{"formula": "C-type yttria", "case": "(V(O)–Al(Y)) defect complex, charge +2, on the Y site with 6 O at 2.25 to 2.33 Å, atom: Y with 5 O at 2.15 to 2.30 Å, 2.4 Å from the defect", "xc": "r2SCAN ΔSCF", "remark": "such values missed their lab check, which had only other elements", "core-level Y 3d binding-energy shift (relative to the same site in the perfect crystal) [eV]": 0.81, "core-level Y 3d binding-energy shift (relative to the mean over Y's sites in the perfect crystal) [eV]": 0.79, "initial-state part of the Y 3d shift (relative to the same site in the perfect crystal) [eV]": 0.82, "final-state (screening) part of the Y 3d shift (relative to the same site in the perfect crystal) [eV]": -0.01}